* cleavage of the Ge–O bond by aqueous OH⁻ in the Ge(OH)3-OGe(OH)3 cluster model of GeO2, 2 further explicit waters, etchant at 1 mol/L, associative path: ωB97M-V/C-PCM//B3LYP-D4 (remark: this method missed its lab check; the change with temperature is unreliable) log10 of the per-bond transition state theory rate in s⁻¹ at 80 °C in 1 M etchant 7.9
* Si-Si oxidation in SiH2(OH)-SiH3 (Si cluster model) by aqueous H2O2 + NH3, 3 further explicit waters, etchant at 1 mol/L, its parts already together, multistep oxidation: DLPNO-CCSD(T)/CBS//B3LYP-D4 plus ωB97M-V/SMD solvation (remark: this method missed its lab check; the change with temperature is unreliable) base-10 logarithm of the per-bond Eyring rate in s⁻¹ at 80 °C and a pre-associated etchant concentration of 1 mol L⁻¹ 3.8